Computed values

According to RPBE, interstitial C at the Σ3 (112)[1-10] symmetric tilt grain boundary in L12 Al3Sc (one solute atom per 1.64 nm²) (remark: not checked against measurements) has a minimum segregation energy over all sites, referenced to an interstitial site in bulk Al3Sc (negative = attractive) of -0.68 eV.
At the RPBE level, interstitial F at the metastable form of the coincidence interface of Al3Sc(111) with N-terminated wurtzite AlN(000-1) (Γ = 1/1.16 atoms/nm², 4:13 interface supercell, twisted by 13.9°, AlN lattice strained 3.2% and 3.2%) (remark: not checked against measurements; an idealized interface, with no sites tried inside the AlN; the clean interface may be only metastable) shows a minimum segregation energy over all sites, referenced to an interstitial site in bulk Al3Sc (negative = attractive) of -2.34 eV.
According to RPBE, interstitial O at the coincidence interface of Al3Sc(111) with O-terminated α-quartz SiO2(0001) (Γ = 1/0.87 atoms/nm², 3:4 interface supercell, twisted by 30°, SiO2 lattice strained 1.7% and 1.7%) (remark: not checked against measurements; an idealized interface, with no sites tried inside the SiO2; the partner has distorted; a lower structure may exist) has a minimum segregation energy over all sites, referenced to an interstitial site in bulk Al3Sc (negative = attractive) of -1.99 eV.
According to RPBE, boron incorporated interstitially at the coincidence phase boundary between (111)-oriented Al3Sc and N-terminated, (111)-oriented TiN (Γ = 1/0.87 atoms/nm², 1:4 interface supercell, twisted by 0°, TiN lattice strained -3.4% and -3.4%) (remark: not checked against measurements; an idealized interface, with no sites tried inside the TiN) has a minimum segregation energy over all sites, referenced to an interstitial site in bulk Al3Sc (negative = attractive) of 0.13 eV.